Computed values

Within DFT (r2SCAN), the scandium bismuth selenide Sc4BiSe3 (space group P2/c) is found to have an average volume per atom of 22.0 Å³ per atom.
Within mBEEF, Ti3Ga3Al2 intermetallic (space group Pmmm) is found to have an average volume per atom of 15.5 Å³ per atom.
Within DFT (PBEsol), the calcium magnesium rhodium oxide Ca2MgRhO6 (space group R-3) (-1.2% (0001) biaxial strain) (remark: not the ground state; doubtful) is found to have an average volume per atom of 11.1 Å³ per atom.
SrSn3Ti4O12 (space group Amm2) (-1% uniaxial strain along [010]) was studied in DFT (PBEsol), where its average volume per atom equals 13.0 Å³ per atom.